{"compound": "trigonal CaInCrF6 (calcium indium chromium fluoride)", "space_group": "#149", "method": "SevenNet-l3i5 (machine-learned potential)", "V/N [A^3/atom]": 18.2}
{"compound": "triclinic Na2Au2Ba2Te3Se", "space_group": "#1", "method": "r2SCAN", "V/N [A^3/atom]": 34.5}